First-principles data

formula	space group	case	method	result	experiment
NiCo2FeMn	Fmm2, #42	+1.2% biaxial strain in the (001) plane	PBEsol	a 2.827 Å; lattice parameter b 3.932 Å; lattice parameter c 19.41 Å; ρ_calc 8.846 g/cm³; average nearest-neighbor distance ⟨d_NN⟩ 2.396 Å; shortest Co nearest-neighbour distance 2.391 Å	-
Ni3PdTi2HfP4	Pm, #6	-	r2SCAN	a 6.153 Å; lattice parameter b 3.622 Å; lattice parameter c 6.986 Å; ρ_calc 7.258 g/cm³; average nearest-neighbor distance ⟨d_NN⟩ 2.339 Å; angle β between the conventional lattice vectors a and c 90.14 °	-
Ni6PtCo2Fe3	Pm, #6	-	PBEsol	a 5.029 Å; lattice parameter b 3.483 Å; lattice parameter c 7.948 Å; ρ_calc 10.44 g/cm³; average nearest-neighbor distance ⟨d_NN⟩ 2.443 Å; angle β between the conventional lattice vectors a and c 108.0 °	-
ordered In0.6Ga0.2Al0.2Sb	Imm2, #44	-	r2SCAN	a 4.519 Å; lattice parameter b 4.520 Å; lattice parameter c 32.04 Å; ρ_calc 5.329 g/cm³; average nearest-neighbor distance ⟨d_NN⟩ 2.745 Å	-
AgGaTe2	I-42d	-0.5% uniaxial strain along [110]	HSE06	a 6.358 Å; lattice parameter c 12.19 Å; ρ_calc 5.835 g/cm³; average nearest-neighbor distance ⟨d_NN⟩ 2.678 Å; shortest Te nearest-neighbour distance 2.640 Å; longest Te–neighbour distance in the first coordination sphere 2.795 Å	unstrained AgGaTe2 (chalcopyrite, I-42d): a = 6.29 Å (X-ray diffraction), density = 6.05 g/cm³ (X-ray)
CuMn4Pt3	I4/mmm, #139	at 15 GPa	PBEsol	a 3.653 Å; lattice parameter c 14.58 Å; ρ_calc 14.82 g/cm³; average nearest-neighbor distance ⟨d_NN⟩ 2.567 Å; avg. NN distance at the Mn site (12 neighbors) 2.581 Å	-
Ga7N2P5	I-4m2, #119	+1.5% uniaxial strain along [001]	r2SCAN	a 3.666 Å; lattice parameter c 36.47 Å; ρ_calc 4.548 g/cm³; average nearest-neighbor distance ⟨d_NN⟩ 2.220 Å; shortest N nearest-neighbour distance 2.087 Å; longest N–neighbour distance in the first coordination sphere 2.087 Å	-
Ta2WMo6	C2/m	+2% uniaxial strain along [001]	r2SCAN	a 13.07 Å; lattice parameter b 4.465 Å; lattice parameter c 5.385 Å; ρ_calc 12.74 g/cm³; average nearest-neighbor distance ⟨d_NN⟩ 2.728 Å; shortest Mo nearest-neighbour distance 2.722 Å	-
SnV2HfS8	P2/m, #10	no spin	r2SCAN+D3(BJ)	a 6.095 Å; lattice parameter b 3.432 Å; lattice parameter c 11.45 Å; ρ_calc 4.546 g/cm³; average nearest-neighbor distance ⟨d_NN⟩ 2.406 Å	-
VW3S7Te	P3m1, #156	no spin	rev-vdW-DF2	a 3.208 Å; lattice parameter c 25.08 Å; ρ_calc 7.089 g/cm³; average nearest-neighbor distance ⟨d_NN⟩ 2.426 Å	-
ordered InP0.6Sb0.4	Imm2, #44	+4.5% biaxial strain in the (001) plane	r2SCAN	a 4.551 Å; lattice parameter b 22.86 Å; lattice parameter c 5.815 Å; ρ_calc 4.999 g/cm³; average nearest-neighbor distance ⟨d_NN⟩ 2.636 Å; shortest In nearest-neighbour distance 2.590 Å	-
W4HfSe10	P-3m1, #164	-	r2SCAN+rVV10	a 3.439 Å; lattice parameter c 31.51 Å; ρ_calc 8.764 g/cm³; average nearest-neighbor distance ⟨d_NN⟩ 2.568 Å	-
Co10MoNb	R-3, #148	-	PBEsol	a 4.366 Å; lattice parameter c 24.46 Å; ρ_calc 9.601 g/cm³; average nearest-neighbor distance ⟨d_NN⟩ 2.452 Å	-
xenon	Im-3m, #229	at 1.5 GPa	HSE06+D3	a 4.703 Å; ρ_calc 4.192 g/cm³; average nearest-neighbor distance ⟨d_NN⟩ 4.073 Å	Xe (solid, Fm-3m) at ambient pressure: density = 3.779 g/cm³ (0 K)
Cd5OTe4	I-4m2	at 2 GPa	r2SCAN	a 4.450 Å; lattice parameter c 29.30 Å; ρ_calc 6.229 g/cm³; average nearest-neighbor distance ⟨d_NN⟩ 2.638 Å; shortest Te nearest-neighbour distance 2.782 Å; longest Te–neighbour distance in the first coordination sphere 2.815 Å	-
Zn3Ni2Nb2	C2/m, #12	-1% uniaxial strain along [010]	r2SCAN	a 8.703 Å; lattice parameter b 3.888 Å; lattice parameter c 6.221 Å; ρ_calc 8.476 g/cm³; average nearest-neighbor distance ⟨d_NN⟩ 2.446 Å; shortest Ni nearest-neighbour distance 2.412 Å	-